Calculated properties

At the a mean-field microkinetic model on RPBE//rev-vdW-DF2 (worse than guessing on published processes) level, thermal ALD of Mo on Mo(110) using MoF5 followed by AlH3(N(CH3)3) (doses: 10 Pa for 2 s then 100 Pa for 10 s, with 5 s purges) (remark: this model missed its lab check; some by-products' volatility is assumed; saturation is unsure, as dense layers rebuild the surface; no growth of Mo, with solid AlF3 favoured; that may be false, as this functional puts deposition too far uphill; the co-reactant alone keeps depositing its own metal) shows a net Mo loading per cycle at T = 100 °C of 0.00 atoms/nm².